Calculated properties

hexagonal PbVSe3 (space group No. 194)
functional: PBE
formation enthalpy: -0.42 eV atom⁻¹

Na6AsPS4Se4 (space group P1)
functional: LDA
remark: doubtful: it includes the strain energy of another functional's geometry
formation enthalpy: -0.80 eV atom⁻¹